First-principles data

ordered Zr0.5Ti1.5VC3(110) surface [C2/m, monoclinic], 8.7 Å film
functional: PBEsol
density of states within about 0.2 eV of the Fermi energy: 0.369 states/eV per atom

Mg2BaLi2Si2(10-10) surface [R-3m, rhombohedral], 6.5 Å film
functional: PBEsol
density of states within about 0.2 eV of the Fermi energy: 0.390 states/eV per atom